| Formula | Symmetry | System | Method | Result |
|---|---|---|---|---|
| As1 Ga2 P1 | #156 | - | PBE | directional harmonic mean hole mass ⟨1/mh*⟩⁻¹ 0.136 m₀ |
| Ni1 Sn2 Zn1 | #164 | under biaxial strain of -1% in the (11-20) plane | PBEsol | calculated band gap 0.00 eV |